Simulation summary

- bare β-Si3N4(0001), Ga atom (in C2H5Ga; bonded to C, and to 3 N of the surface) of reacted GaEt3 (split into C2H5Ga (on N) and 2 × C2H5 (on Si)), coverage 0.67 per nm²: HSE06 ΔSCF on r²SCAN+rVV10 geometries (remark: its lab check passed, but had no case like this; the surface is metastable, as it has a lower form; its calibration, in a metal, may not carry over; other products may be lower) E_B(Ga 2p3/2) (adsorbate-free surface E_vac = 0, calibrated to one experimental line) 1122.98 eV